Simulation summary

We ran RPBE ΔSCF on r2SCAN+rVV10 geometries on an F atom (in F5Mo; bonded to Mo, and to Co of the surface; F-Mo 1.94 Å, F-surface Co 2.10 Å; one of 2 alike) of reacted MoF6 (split into F5Mo (on Co) and F (on Co)) on bare Co(0001) (coverage 1.19 per nm²) (remark: not checked against measurements; other products may be lower) and found that its BE(F 1s) + Φ(adsorbate-free surface) − BE(F 1s, F bonded to Mo in MoF6 gas) is -4.00 eV.